{"compound": "B3N6NaPb2Sr2", "space_group": "Fmmm", "method": "DFT-PBEsol", "formation energy [eV per atom]": -0.61}